DFT results

When monoclinic Mg<sub>2</sub>ZnTe<sub>3</sub>(010) surface (No. 9) is calculated with G0W0@r²SCAN, with the vacuum from r²SCAN, the quasiparticle ionisation energy (IE) from G_0W_0 is 6.91 eV and the G0W0 electron affinity is 3.44 eV.

We ran band alignment in G0W0 (on r²SCAN's bands) on the (110) surface of Aurivillius-phase SrBi2Ta2O9 (Cmc21) and found that its quasiparticle ionisation energy (IE) from G_0W_0 is 7.71 eV and its G0W0 electron affinity is 3.55 eV. In experiments on SrBi2Ta2O9 (Cmc21), the electron affinity is 3.4 eV (film, XPS).